{"formula": "[CeO(C2H5NO2)(H2O)5]²⁺ in aqueous solution", "case": "pentagonal bipyramidal, singlet, ligand bound by 1 carboxyl O, protonated at amine N; ligand, in any protonation state: glycinate", "xc": "B3LYP-D4/C-PCM with no outer waters", "Ce–O(carboxyl) distance [Å]": 2.428, "Ce–oxo bond length [Å]": 1.834, "min. Ce–water bond length [Å]": 2.552, "longest Ce–O(H2O) bond [Å]": 2.588}